First-principles data

We ran HSE06 hybrid DFT on the Mg<sub>Si</sub>-Ti<sub>Si</sub> complex in 4H-SiC (remark: shallow levels aren't counted) and found that its highest stable charge is 1 e and its lowest stable charge is -2 e.